Computed values

[r2SCAN+rVV10] phosphorus-doped 2H-MoSe₂ (P63/mmc) at a doping level of 5.0×10²⁰ atoms/cm³ (1.56% Se-site substitution), bulk layered crystal, periodic array of neutral dopants, at the undoped r2SCAN+rVV10 lattice, site symmetry 3m (remark: not checked against measurements): average first-shell distance around phosphorus = 2.418 angstrom, P off-center displacement = 0.14 angstrom, net magnetic moment per dopant = 0.10 μB, mean NN distance dNN of the replaced atom (undoped host) = 2.530 angstrom
[PBEsol] amorphous SiO₂ with a surface OH density of 4.1 nm⁻², band of the Mo-Cl stretch of Cl bonded to Mo (mixed with the skeletal bend at Si bonded to four O; skeletal bend at Mo bonded to four Cl and two O; 2 modes per cell) at the reacting site before the step O-H* + O-MoCl4* → (O)2MoCl3* + HCl (earlier: MoCl5 binds at O-H and loses Cl as HCl), slab model with a cell area of 1.5 nm² (remark: such values missed their lab check in r2SCAN+rVV10; one small patch, and a learned potential made the glass; less sure, as it couples to atoms that were held): intensity-weighted average harmonic wavenumber = 429 cm⁻¹
[HSE06] wurtzite aluminium nitride, molybdenum atom occupying an aluminum lattice site (MoAl), chemical potentials referenced to the elemental phases (remark: a hybrid suits this metal reservoir poorly; not checked against measurements): formation energy with the Fermi level at midgap = 4.56 eV, energetically most favorable charge state, Fermi level halfway between VBM and CBM = 1 e, E_form at the VBM (q = +3) = -0.90 eV, E_form at the VBM (q = +2) = 0.14 eV, E_form at the VBM (q = +1) = 1.76 eV, E_form at the VBM (q = 0) = 5.52 eV
[PBEsol on r2SCAN geometries] single Mo interstitial in borosilicate glass containing four B per 15 Si atoms, mean over the most stable site of each cell (remark: not checked against measurements; the glass is a bond-switching model; inside a band): (3+/2+) CTL above the VBM = -0.09 eV
[harmonic transition-state theory on RPBE//rev-vdW-DF2] cleavage of adsorbed SiBr₂Cl₂ into adsorbed SiBrCl₂ and one Br adatom on the Si-terminated (021) face of TiSi₂ in the C49 structure (lattice constants ordered a < c < b) (remark: the saddle is mainly another motion than the bond's breaking; the reactant is unbound in this method, so this means little): log10 of the forward rate constant in s⁻¹ at 200 °C = 2.6, log10 of the forward rate constant in s⁻¹ at 300 °C = 4.3, log10 of the forward rate constant in s⁻¹ at 400 °C = 5.5
[RPBE//r2SCAN+rVV10] unpassivated, adsorbate-free Si(001) surface, 2×1, reaction Ge2H6(g) → Ge2H5* + H* (dissociative adsorption) at neighbouring atoms of two dimers in one row (bare Ge and bare Ge), 2.36 nm² simulation cell (remark: not checked against measurements): adsorption energy before reaction (negative if bound) = -0.04 eV, reaction energy relative to the separated reactants = -0.91 eV, ΔE_rxn from the separated reactants to the product, at the most favourable site found = -0.81 eV
[ωB97M-V//r2SCAN+rVV10] SiMe3(OH) adsorbed on hydroxylated monoclinic ZrO2(-111), with 4.5 bridging OH per nm², 0.75 intact molecules per nm² (remark: not checked against measurements; at best metastable, as a reacted form is lower in r2SCAN+rVV10; a bond of the surface opens): adsorption energy, defined as E(adsorbate/surface) − E(surface) − E(free adsorbate) = -1.46 eV
[PBEsol] charge-compensated La/Al co-doped polar orthorhombic ZrO₂ (Pca2_1) with La on 3.12% and Al on 3.12% of cation sites and vacancies on 1.56% of O sites, 0 GPa, Zr₃₀LaAlO₆₃ quasirandom supercell, single configuration, single domain, 1-axis on the long axis, 3-axis on the polarization vector as defined from cubic fluorite (remark: not checked against measurements): piezoelectric constant e33 = -1.67 C/m², piezoelectric constant e31 = -1.37 C/m², piezoelectric constant e32 = -1.89 C/m², piezoelectric constant e15 = -0.20 C/m², piezoelectric constant e24 = 0.63 C/m²